First-principles data

- Y3Al5O12 garnet, chlorine interstitial, optimal growth conditions for doping, Cl at -1.2 eV on a chemical-potential scale where the pure element is 0: r2SCAN with HSE06 band edges (remark: a lower state may be missing; an unsure finite-size correction; not checked against measurements) formation energy at the VBM for charge state +3 1.75 eV